Simulation summary

According to GW (G0W0@r²SCAN), GaHgLiS₃ in Cc (start: r²SCAN) has a calculated band gap of 3.17 eV.

According to HSE06 hybrid DFT, Ac₂GdI₂KO₄ in P4/mmm has a calculated band gap of 3.57 eV.